Simulation summary

unmodified silver (111), ordered monolayer of the phosphonic acid C6H7O3P (R-PO(OH)2 → RPO3* + H2, R = phenyl), 3.47 molecules per square nanometre, with 1 in the computational cell
functional: r²SCAN+rVV10 on rev-vdW-DF2 geometries
remark: this kind of calculation missed its lab check; such changes were mostly too negative
work function change upon coating: 0.13 eV

bare Cu(100), ordered monolayer of C6H6O (R-OH → RO* + ½ H2, R = phenyl), 4.51 molecules per nm², 2 per cell
functional: rev-vdW-DF2
remark: this kind of calculation missed its lab check; such changes were mostly too negative
work function change upon coating: -0.33 eV

bare Co(0001), ordered monolayer of the phosphonic acid C18H39O3P (R-PO(OH)2 → RPO3* + H2, R = octadecyl), 4.76 molecules per nm², 1 per cell
functional: optB88-vdW on rev-vdW-DF2 geometries
remark: this kind of calculation missed its lab check; such changes were mostly too negative; noisy by about 0.05 eV
work function change upon coating: -1.76 eV

wurtzite ZnO, clean (10-10) surface, ordered monolayer of the carboxylic acid C12H24O3 (R-COOH → RCOO* + H*, R = 11-hydroxyundecyl, H* on a surface anion), 2.98 molecules per square nanometre, with 1 in the computational cell
functional: rev-vdW-DF2
remark: this kind of calculation missed its lab check; such changes were mostly too negative
work function change upon coating (vacuum level shift, no band bending): -0.70 eV